| Compound | System | Functional | Remark | Energy of reaction with all species adsorbed separately [eV] |
|---|---|---|---|---|
| H₂O* dissociation to OH* and H* on the Al/Rh-terminated RhAl(110) surface at a preadsorbed AlCl coverage of 3.0 nm⁻² | in-plane cell area 1.01 nm² | r2SCAN+rVV10//rev-vdW-DF2 | not checked against measurements; the search may have missed a lower arrangement of the layer | -0.60 |